The reaction O-H* + O-TiF3* → (O)2TiF2* + HF (later ligand exchange; following O-H* + TiF4 → O-TiF3* + HF; the grafted Ti is bonded to one O and one OH of the surface) on anatase TiO2(001) surface hydroxylated with 4.7 singly coordinated (terminal) OH per nm² (1.28 nm² surface cell) was studied in r2SCAN+rVV10, where its R(H-F) in the transition-state geometry, new bond equals 1.13 angstrom, its transition-state interatomic distance of the O–H bond broken in the reaction equals 1.24 angstrom, its transition-state interatomic distance of the Ti–F bond broken in the reaction equals 2.07 angstrom and its lower bound on ν_imag at the transition state equals 644 cm⁻¹.